Computed values

WC predicts that CdMg4S3Te2 (Imm2) has a calculated band-gap energy of 1.6 eV.